crystal; symmetry; theory; remark; E_rel (reference: C2 ordering, 67% unlike pairs) [meV/atom]
RbLiH₂Br₂Cl₂; P1; TPSSh; doubtful: it includes the strain energy of another functional's geometry; 2.303